formula  symmetry  system  theory  remark  work function [eV]
CoAuAgSn2(11-20)  P3m1, #156  8.7 Å film  HSE03  doubtful: the cells may differ in a second way, such as a distortion that only some of them made, so their differences needn't come from the stated change  4.31
YbPb3(111)  Pm-3m, #221  11.1 Å film  HSE06  -  3.59
Ba4Sr4Ca5  I4/m  (100) surface, 7.4 Å film  HSE06  -  2.35
Fe2Co2Pd(101)  I4/mmm, #139  10.9 Å film  optB88-vdW  -  4.23
PtNi2Si3  R3m  (11-20) surface, 3.7 Å film  MS0  doubtful: the cells may differ in a second way, such as a distortion that only some of them made, so their differences needn't come from the stated change  4.82
ZrPdIn2(001)  Cmcm, #63  10.4 Å film  HSE06  -  4.10
TaPd3  -  (10-10) thin film, about 14 Å thick ({10-10} on the underlying hexagonal axes), with Au for the outermost Pd  HSE06  -  4.74
HfZrCoSi2(100)  I-4m2, #119  3.8 Å film  PBEsol  -  3.70
Hf3NbCN2(010)  Imm2, #44  9.0 Å film  GAM  -  3.08
TaAu5  -  (10-10) thin film, about 13 Å thick ({11-20} on the underlying hexagonal axes), with Hg for the outermost Au  LDA  -  4.74
Zr4AlC2Sb(11-20)  P-6m2, #187  6.7 Å film  HSE06  -  3.31
AgCu6  Immm  (100) surface, 3.9 Å film  HSE06  doubtful  4.26
Nb2CoAl3  -  (10-10) thin film, about 13 Å thick (on the ordered crystal's own axes)  optB88-vdW  -  4.26
NiAgSe3  -  (010) thin film, about 12 Å thick (on the ordered crystal's own axes), with Te for the outermost Se  HSE06  -  4.97
TiPd2Sn  -  (110) thin film, about 9 Å thick  HSE06  -  4.39
PrMnGe(100)  P4/nmm, #129  4.0 Å film  r2SCAN  doubtful: the cell isn't fully relaxed  2.59
SrCaAuAl(110)  Amm2, #38  10.9 Å film  LDA  -  3.30
Cr2Pt6B  -  (111) thin film, about 14 Å thick (on the ordered crystal's own axes), with V for the outermost Cr  HSE12  -  5.61
V4W(11-20)  R-3m, #166  8.5 Å film  mTASK  -  4.50
YCuIn(10-10)  P-62m, #189  19.3 Å film  r²SCAN+D3(BJ)-ATM  -  3.35
AgCu2Zn3(110)  P4/mmm, #123  6.0 Å film  WC  -  4.50
AuSnAs  P3m1  (11-20) surface, 3.9 Å film  PBEsol  -  4.69
NbRu3Ni2Al4  Amm2  (010) surface, 8.4 Å film  PBEsol  -  4.90
V4Mo5(110)  I4/mmm, #139  12.9 Å film  SCAN+rVV10  -  4.76